Calculated properties

Formula	Space group	System	Theory	Remark	Result
4H-carborundum	-	fluorine on the carbon site paired with a silicon vacancy (F_C–V_Si), 4H polytype, charge 0, spin 1/2, on the hexagonal site of C and the quasi-cubic site of Si, about C1 symmetry, nucleus: C with 4 Si at 1.87 to 1.90 Å, 2.93 Å from the atom with the most spin	DD-PBE0 on HSE06 geometries	-	¹³C Fermi contact term a 14.0 MHz; axial component b of the carbon-13 hyperfine tensor (A∥ = a + 2b) 3.01 MHz; Voronoi spin population of the atom 0.028 electrons
C	Fd-3m	vacancy of C next to interstitial H, charge -1, spin 1, about C3v symmetry, nucleus: C with 1 H at 1.07 Å and 3 C at 1.51 Å, 2.73 Å from the atom with the most spin	r²SCAN on HSE06 geometries	in a test radical the isotropic part was over 25% off the all-electron value	¹³C Fermi contact term a -9.29 MHz; axial component b of the carbon-13 hyperfine tensor (A∥ = a + 2b) 0.15 MHz